Calculated properties

When hexagonal CrF₆KSr (P6₃) is calculated with r2SCAN+U, the atomic volume is 13.5 Å^3/atom. We ran hybrid DFT (HSE06) on rhombohedral calcium nitride fluoride (Ca₂NF) (R3̄m) and found that its calculated min. direct gap is 3.10 eV.